Simulation summary

Ga4Te2SeS [P3m1] by r²SCAN+D3(BJ) -> calculated band gap 0.63 eV
SrLuCuS3 [Cmcm], +3% biaxial strain in the (001) plane by PBEsol -> calculated band gap 1.30 eV